Calculated properties

Task: estimate the transition-state theory on optB88-vdW//r²SCAN+rVV10 (no better than guessing on published processes) result for the initial uptake of tetrakis(dimethylamido)molybdenum after the inhibitor acetic acid (100 Pa; a full layer wherever it stays) on clean W(110) vs. a-Si₃N₄ bearing 4.3 NH₂/nm² and 4.3 NH/nm² (under 10 Pa of precursor) (remark: r2SCAN+rVV10 missed its lab check on sticking probabilities; first steps on ideal surfaces, not a film's selectivity; one patch of a glass that a learned potential made; the reference surface relaxed to a lower form; the slab has a lower form; this approach missed its lab check on selectivity; uptake on Si3N4 may be too low; uptake on W(110) is rough).
Answer: log10 of the uptake selectivity for W(110) over Si₃N₄ (ratio of rates) at 150 °C -41.6, log10 of the uptake selectivity for W(110) over Si₃N₄ (ratio of rates) at 250 °C -34.3 and log10 of the uptake selectivity for W(110) over Si₃N₄ (ratio of rates) at 350 °C -29.3